Calculated properties

DFT (r2SCAN) run on Cs8Ag3 [P-3m1], (0001) surface finished: γ_surf = 0.1 J m-2
r²SCAN+rVV10 run on HgCd2SeS2 [Cmc21], (110) surface finished: γ_surf = 0.4 J m-2
DFT (r2SCAN) run on Cu3GaS4 [P2221], (120) surface finished: γ_surf = 0.6 J m-2
DFT (r2SCAN) run on Ca3GeN3 [R-3], (01-12) surface finished: γ_surf = 1.0 J m-2
DFT (r2SCAN) run on LiCaSn [P-6m2], (10-11) surface finished: γ_surf = 0.7 J m-2
DFT (r2SCAN) run on C14 Ta2Ni3Si (11-20) finished: γ_surf = 2.6 J m-2
DFT (r2SCAN) run on Y4GaSe3 (001) [I4/mmm, #139] finished: γ_surf = 0.7 J m-2
DFT (r2SCAN) run on AlGe2Si2As [P3m1], (10-12) surface (remark: may be polar) finished: γ_surf = 1.3 J m-2
DFT (r2SCAN) run on HfTa2Sb (001) [P42/mmc, #131] finished: γ_surf = 1.8 J m-2
DFT (r2SCAN) run on PbIn8O8 (100) [Fm-3m, #225] finished: γ_surf = 0.4 J m-2
DFT (r2SCAN) run on CsTaW2N6 (110) [I41/amd, #141] finished: γ_surf = 1.0 J m-2
DFT (r2SCAN) run on LaGa2N3 (110) [Cmc21, #36] finished: γ_surf = 1.2 J m-2
r²SCAN+rVV10 run on ThOBr [P4/nmm], (001) surface finished: γ_surf = 0.2 J m-2
DFT (r2SCAN) run on half-Heusler MnAuSn (311) finished: γ_surf = 1.1 J m-2
r²SCAN+rVV10 run on Ag2In2TeSe3 (101) [C2, #5] finished: γ_surf = 0.5 J m-2
r²SCAN+U run on LiFe2GaRh2O8 [P43212], (101) surface finished: γ_surf = 1.6 J m-2
r²SCAN+U run on MgNiMnF6 (013) [Pna21, #33] finished: γ_surf = 0.7 J m-2
DFT (r2SCAN) run on alpha-Ta2C [P-3m1], (01-12) surface finished: γ_surf = 3.1 J m-2
DFT (r2SCAN) run on V5Mn7Fe4 (111) [P-43m, #215] finished: γ_surf = 2.2 J m-2
DFT (r2SCAN) run on TaWReBe [F-43m], (111) surface (remark: perhaps lowered by a distortion) finished: γ_surf = 2.2 J m-2
r²SCAN+rVV10 run on Cu2O (110) [Pn-3m, #224] finished: γ_surf = 1.2 J m-2
DFT (r2SCAN) run on Gd3Y13O24 (-311) [P1, #1] finished: γ_surf = 1.1 J m-2
DFT (r2SCAN) run on Ba2Pd [Fd-3m], (221) surface finished: γ_surf = 0.4 J m-2
DFT (r2SCAN) run on Co3RhSn3Ge3Te6 (21-31) [R-3, #148], nonmagnetic calculation (remark: may be polar) finished: γ_surf = 0.8 J m-2